Calculated properties

transition-state theory on optB88-vdW//r²SCAN+rVV10 gives the reaction N-H* + Hf(MeCp)2Me(OMe) → N-Hf(MeCp)2Me* + MeOH (Hf(MeCp)2Me(OMe) = methoxo(methyl)bis(methylcyclopentadienyl)hafnium) on amorphous Si2N2O with 1.7 NH2, 3.4 OH and 3.4 NH per nm² (1.18 nm² cell, gas at 10 Pa) (remark: r2SCAN+rVV10 missed its lab check on sticking probabilities; its edge-sharing tetrahedra may be unusually reactive; one patch of a glass that a learned potential made; the slab has a lower form; with estimated vibrations) a base-10 logarithm of the per-site net rate in s⁻¹ at 150 °C, assuming no competing reactions of -4.6, a base-10 logarithm of the per-site net rate in s⁻¹ at 250 °C, assuming no competing reactions of -4.0, a base-10 logarithm of the per-site net rate in s⁻¹ at 350 °C, assuming no competing reactions of -4.0 and a base-10 logarithm of the per-site net rate in s⁻¹ at 450 °C, assuming no competing reactions of -3.9.